DFT (LDA) predicts that the neutral Cu self-interstitial (Cu_i) in AlCuMg14 (#187) (48-atom cell, from the pure elements) (remark: doubtful: it includes the strain energy of another functional's geometry) has an E_f of 0.00 eV.
PET-MAD-S 1.6 (machine-learned potential) gives a neutral Ca vacancy (next to 7 Ag, 1 Bi and 6 Ca) in Ca4Ag3Bi (R-3m) (32-atom cell, from the pure elements) an E_f of 1.79 eV.
SevenNet-l3i5 (machine-learned potential) predicts that the neutral C vacancy (VC) in Sc6C2PSe3 (#2) (36-atom cell, from the pure elements) has an E_f of 1.26 eV.
DFT (LDA) gives a neutral Cd-on-Sn antisite (site 2 of 2) in CdSn3Se4 (R-3m) (32-atom cell, from the pure elements) (remark: doubtful: it includes the strain energy of another functional's geometry) an E_f of 0.26 eV.
PET-OMat-S (machine-learned potential) gives neutral Se on the Pb site (SePb) (site 5 of 5) in Pb5Mg2S5Se2 (#8) (42-atom cell, from the pure elements) an E_f of 2.20 eV.
r²SCAN+D3(BJ) predicts that neutral Cd on the Mg site (CdMg) in ordered Mg0.5Cd0.5O (#59) (32-atom cell, from the pure elements) (remark: doubtful: it includes the strain energy of another functional's geometry) has an E_f of 3.72 eV.
PET-MAD-S 1.6 (machine-learned potential) gives neutral Ru on the Zr site (RuZr) in Ga3RuZr2 (#194) (36-atom cell, from the pure elements) an E_f of 1.46 eV.
PET-OMat-S (machine-learned potential) gives a neutral Pt-on-Y antisite in YPtAu2 (I-4m2) (36-atom cell, from the pure elements) an E_f of 3.11 eV.
DFT (LDA) gives a neutral As vacancy (site 1 of 2) in La6BiAs3Te2 (P-1) (36-atom cell, from the pure elements) (remark: doubtful: it includes the strain energy of another functional's geometry) an E_f of 3.97 eV.
DFT-PBEsol gives a neutral Ta vacancy in Sr3Ta2TiO9 (P-3m1) (30-atom cell, from the pure elements) an E_f of 5.56 eV.
DFT-HSE06 predicts that a neutral O interstitial defect (O_i) in SnRh4Mg2Ge (#123) (32-atom cell, from the pure elements) (remark: doubtful: it includes the strain energy of another functional's geometry) has an E_f of 0.08 eV.
MACE-MPA-0 (machine-learned potential) gives a neutral Ni vacancy in Mo3Ni (Pm-3n) (32-atom cell, Mo-rich) an E_f of 2.27 eV.
DFT (LDA) gives the neutral P vacancy (VP) (next to 3 Al and 1 In) in AlIn2P3 (#4) (24-atom cell, from the pure elements) (remark: doubtful: it includes the strain energy of another functional's geometry) an E_f of 3.61 eV.
SCAN+rVV10 predicts that neutral Pt on the Y site (PtY) in InAuPtY (#216) (32-atom cell, from the pure elements) (remark: doubtful: it includes the strain energy of another functional's geometry) has an E_f of 3.29 eV.
DFT-r2SCAN gives a neutral Al interstitial in LaAg2Al3 (P6/mmm) (36-atom cell, from the pure elements) an E_f of 1.92 eV.
MACE-MPA-0 (machine-learned potential) predicts that a neutral Au vacancy (site 2 of 4) in YTiAu6 (Pmm2) (32-atom cell, from the pure elements) has an E_f of 1.19 eV.